| Compound | Symmetry | Case | Method | Remark | Result |
|---|---|---|---|---|---|
| Zr₆GaP₂ | No. 189 | -1.5% biaxial strain in the (0001) plane | PET-OMat-S (machine-learned potential) | - | atomic volume 19.1 Å³/atom |
| ZrPtS4 | P2/m | - | GW (G₀W₀@HSE06) | - | calculated bandgap 1.81 eV |
| SrCu₃Si₄O₁₂ | No. 204 | - | r²SCAN | - | largest on-site spin moment 0.667 Bohr magnetons; polycrystalline shear wave velocity 5.638 km/s; elastic Debye temperature θ_D 908.8 K |
| Hf₂PdS₆ | No. 2 | - | SevenNet-0+D3(BJ) (machine-learned potential) | doubtful: it relaxed to a cell whose proportions differ from the given one's by over 8% | softest optical mode frequency at q = 0 (negative if unstable) 61.19 cm^-1 |